Zr₄IrPt₃Au₄ (100) in Amm2; LDA; surface energy per unit area: 1.63 J m-2